DFT results

Crystal  Symmetry  Theory  Result
SSe3Sn4  P2/c, No. 13  r2SCAN+rVV10  PDOS(EF) of tin 5s orbitals per eV per atom of Sn 0.00; PDOS(EF) of tin 5p orbitals per eV per atom of Sn 0.002; PDOS(EF) of selenium 4p orbitals per eV per atom of Se 0.001; PDOS(EF) of sulfur 3p orbitals per eV per atom of S 0.001
AlMoNbTi  P4mm, No. 99  r²SCAN  PDOS(EF) of titanium 3d orbitals per eV per atom of Ti 0.39; PDOS(EF) of niobium 4d orbitals per eV per atom of Nb 0.59; PDOS(EF) of molybdenum 4d orbitals per eV per atom of Mo 0.24; PDOS(EF) of aluminum 3p orbitals per eV per atom of Al 0.17
Ga3MnRh2  P4/mmm, No. 123  r²SCAN  PDOS(EF) of manganese 3d orbitals per eV per atom of Mn 0.45; PDOS(EF) of rhodium 4d orbitals per eV per atom of Rh 0.25; PDOS(EF) of gallium 4s orbitals per eV per atom of Ga 0.061; PDOS(EF) of gallium 4p orbitals per eV per atom of Ga 0.15
Ba5SrSb4  C2/m  r2SCAN+rVV10  PDOS(EF) of barium 5d orbitals per eV per atom of Ba 0.045; PDOS(EF) of strontium 4d orbitals per eV per atom of Sr 0.032; PDOS(EF) of antimony 5s orbitals per eV per atom of Sb 0.001; PDOS(EF) of antimony 5p orbitals per eV per atom of Sb 0.036
CoCrPt2  P4/mmm, No. 123  r²SCAN  PDOS(EF) of chromium 3d orbitals per eV per atom of Cr 0.70; PDOS(EF) of cobalt 3d orbitals per eV per atom of Co 0.63; PDOS(EF) of platinum 5d orbitals per eV per atom of Pt 0.39
AmO10Pa4  R-3m, No. 166  r²SCAN  PDOS(EF) of protactinium 6d orbitals per eV per atom of Pa 0.088; PDOS(EF) of protactinium 5f orbitals per eV per atom of Pa 1.25; PDOS(EF) of americium 6d orbitals per eV per atom of Am 0.038; PDOS(EF) of americium 5f orbitals per eV per atom of Am 1.64; PDOS(EF) of oxygen 2p orbitals per eV per atom of O 0.031
AuCu4Pt3  I4/mmm, No. 139  r²SCAN  PDOS(EF) of platinum 5d orbitals per eV per atom of Pt 0.41; PDOS(EF) of copper 3d orbitals per eV per atom of Cu 0.17; PDOS(EF) of gold 5d orbitals per eV per atom of Au 0.13
CoFe3P2  Pmc2_1, No. 26  r²SCAN  PDOS(EF) of iron 3d orbitals per eV per atom of Fe 0.22; PDOS(EF) of cobalt 3d orbitals per eV per atom of Co 0.29; PDOS(EF) of phosphorus 3p orbitals per eV per atom of P 0.037
Nb6Mo5Ga  Immm  r²SCAN  PDOS(EF) of niobium 4d orbitals per eV per atom of Nb 0.48; PDOS(EF) of molybdenum 4d orbitals per eV per atom of Mo 0.49; PDOS(EF) of gallium 4s orbitals per eV per atom of Ga 0.047; PDOS(EF) of gallium 4p orbitals per eV per atom of Ga 0.24
Mg2SiSrZn  I4mm, No. 107  r²SCAN  PDOS(EF) of strontium 4d orbitals per eV per atom of Sr 0.42; PDOS(EF) of zinc 3d orbitals per eV per atom of Zn 0.005; PDOS(EF) of silicon 3p orbitals per eV per atom of Si 0.29
B2Fe5SiTi2  P4/mbm, No. 127  r²SCAN  PDOS(EF) of titanium 3d orbitals per eV per atom of Ti 0.18; PDOS(EF) of iron 3d orbitals per eV per atom of Fe 0.49; PDOS(EF) of silicon 3p orbitals per eV per atom of Si 0.040; PDOS(EF) of boron 2p orbitals per eV per atom of B 0.050
Al5MgNi6  Immm, No. 71  r²SCAN  PDOS(EF) of nickel 3d orbitals per eV per atom of Ni 0.50; PDOS(EF) of aluminum 3p orbitals per eV per atom of Al 0.27
Co9V2Zn  P4/mmm, No. 123  r²SCAN  PDOS(EF) of vanadium 3d orbitals per eV per atom of V 0.34; PDOS(EF) of cobalt 3d orbitals per eV per atom of Co 0.91; PDOS(EF) of zinc 3d orbitals per eV per atom of Zn 0.013
AuGa2La2  C2/m, No. 12  r²SCAN  PDOS(EF) of lanthanum 5d orbitals per eV per atom of La 0.81; PDOS(EF) of lanthanum 4f orbitals per eV per atom of La 0.098; PDOS(EF) of gold 5d orbitals per eV per atom of Au 0.087; PDOS(EF) of gallium 4s orbitals per eV per atom of Ga 0.017; PDOS(EF) of gallium 4p orbitals per eV per atom of Ga 0.61
ThPt2Si2  P4/nmm  r²SCAN  PDOS(EF) of thorium 6d orbitals per eV per atom of Th 0.30; PDOS(EF) of thorium 5f orbitals per eV per atom of Th 0.19; PDOS(EF) of platinum 5d orbitals per eV per atom of Pt 0.19; PDOS(EF) of silicon 3p orbitals per eV per atom of Si 0.20
Ni7Pd5  C2/m, No. 12  r²SCAN  PDOS(EF) of nickel 3d orbitals per eV per atom of Ni 1.02; PDOS(EF) of palladium 4d orbitals per eV per atom of Pd 0.53
Br12Cs4LiMn3  Im-3m, No. 229  r2SCAN+U+rVV10  PDOS(EF) of manganese 3d orbitals per eV per atom of Mn 0.35; PDOS(EF) of bromine 4p orbitals per eV per atom of Br 0.30
Au9Pt4Sc11  Cmmm, No. 65  r²SCAN  PDOS(EF) of scandium 3d orbitals per eV per atom of Sc 0.82; PDOS(EF) of platinum 5d orbitals per eV per atom of Pt 0.12; PDOS(EF) of gold 5d orbitals per eV per atom of Au 0.089
Rh4SbSn  Cmcm, No. 63  r²SCAN  PDOS(EF) of rhodium 4d orbitals per eV per atom of Rh 0.94; PDOS(EF) of tin 5s orbitals per eV per atom of Sn 0.039; PDOS(EF) of tin 5p orbitals per eV per atom of Sn 0.12; PDOS(EF) of antimony 5s orbitals per eV per atom of Sb 0.040; PDOS(EF) of antimony 5p orbitals per eV per atom of Sb 0.14
Ca2LaMg5  I4/mmm  r²SCAN  PDOS(EF) of calcium 3d orbitals per eV per atom of Ca 0.73; PDOS(EF) of lanthanum 5d orbitals per eV per atom of La 1.07; PDOS(EF) of lanthanum 4f orbitals per eV per atom of La 0.097
TiNiPtIn  F-43m  r²SCAN  PDOS(EF) of titanium 3d orbitals per eV per atom of Ti 1.38; PDOS(EF) of nickel 3d orbitals per eV per atom of Ni 0.97; PDOS(EF) of platinum 5d orbitals per eV per atom of Pt 0.37; PDOS(EF) of indium 5s orbitals per eV per atom of In 0.032; PDOS(EF) of indium 5p orbitals per eV per atom of In 0.34
La2MnGa6  Fm-3m  r²SCAN  PDOS(EF) of lanthanum 5d orbitals per eV per atom of La 0.47; PDOS(EF) of lanthanum 4f orbitals per eV per atom of La 0.088; PDOS(EF) of manganese 3d orbitals per eV per atom of Mn 0.40; PDOS(EF) of gallium 4s orbitals per eV per atom of Ga 0.031; PDOS(EF) of gallium 4p orbitals per eV per atom of Ga 0.20
NbNi8RhAl2  P4/mmm  r²SCAN  PDOS(EF) of niobium 4d orbitals per eV per atom of Nb 0.24; PDOS(EF) of nickel 3d orbitals per eV per atom of Ni 0.81; PDOS(EF) of rhodium 4d orbitals per eV per atom of Rh 0.40; PDOS(EF) of aluminum 3p orbitals per eV per atom of Al 0.086
BaBi2Zn  I4/mmm, No. 139  r2SCAN+rVV10  PDOS(EF) of barium 5d orbitals per eV per atom of Ba 0.18; PDOS(EF) of zinc 3d orbitals per eV per atom of Zn 0.001; PDOS(EF) of bismuth 6s orbitals per eV per atom of Bi 0.005; PDOS(EF) of bismuth 6p orbitals per eV per atom of Bi 0.17